Task: estimate the GGA-PBE result for Nd₂Ni₃Si₂ (space group P2₁/c).
Answer: a 6.789 Å, b-axis lattice constant 6.167 Å, c-axis length 12.02 Å and conventional unit cell angle β 90.70 °

Q: What does r²SCAN give for SnGeO4 (space group P321) (at 0.5 GPa)?
A: The a is 5.327 Å, the c-axis length is 9.856 Å, the ρ_calc is 3.501 g/cm^3 and the average nearest-neighbour interatomic distance is 1.814 Å.

Task: estimate the GGA-PBEsol result for C₂CaCdO₆ (space group R-3).
Answer: a 4.987 Å, c-axis length 16.49 Å, ρ_calc 3.823 g/cm^3 and average nearest-neighbour interatomic distance 1.500 Å

Q: What does GGA-PBEsol give for Mg3Zn2O5 (space group I4/mmm)?
A: The a is 3.000 Å, the c-axis length is 21.16 Å, the ρ_calc is 4.947 g/cm^3 and the average nearest-neighbour interatomic distance is 2.110 Å.